Computed values

bare AlN(10-10), surface N atom (bonded to 3 Al, and to Si of the adsorbate; level with the adsorbate-free surface's top heavy atom; one of 2 alike) beside reacted Si2H6 (split into H4Si2 (on N) and 2 × H (on Al)), coverage 1.08 per nm² / PBEsol ΔSCF on r2SCAN+rVV10 geometries (remark: its lab check passed, but had no case like this; other products may be lower) / N 1s binding energy (referenced to the vacuum level of the adsorbate-free surface, calibrated to one measured line): 402.36 eV / N 1s CLS relative to the substrate component: 1.00 eV
β-Si3N4(0001) with 6.0 NH2 and 6.0 NH per nm², N atom (in Cl2H3N2Si; bonded to H, N and Si) of the adsorbed product of the step N-SiCl3* + N2H4 → N-SiCl2(NHNH2)* + HCl (earlier: SiCl4 binds at N-H and loses Cl as HCl), coverage 0.67 per nm² / r2SCAN ΔSCF on r2SCAN+rVV10 geometries (remark: its lab check passed, but had no case like this; the product may have lower forms) / N 1s binding energy (referenced to the vacuum level of the adsorbate-free surface, calibrated to one measured line): 403.98 eV / N 1s CLS relative to the substrate component: 3.56 eV / initial-state term of ΔE_B(N 1s) relative to the substrate line: 2.49 eV / final-state relaxation term in BE(N 1s) − BE(substrate N 1s): 1.07 eV